With PBEsol on HSE06 geometries, we obtain for Tc on the Al site in AlN (charge +2, spin 1, about C3v symmetry, nucleus: Al with 4 N at 1.86 to 1.96 Å, 3.18 Å from the atom with the most spin, mean of 6 alike) (remark: the isotropic part lacks core polarization) a ²⁷Al Fermi contact coupling A_iso of 9.67 MHz and an axial part b of the aluminum-27 hyperfine interaction (A∥ = A_iso + 2b) of 1.33 MHz.